Computed values

With rVV10, we obtain for PbH₃BrClF in No. 62 (pressure: 2 GPa) a mean electron mass of 0.89 electron masses.
With MGGAC, we obtain for HfAl₂F₈ in No. 12 (at the lattice parameters of HfGa₂F₈) (remark: doubtful) a mean electron mass of 3.68 electron masses.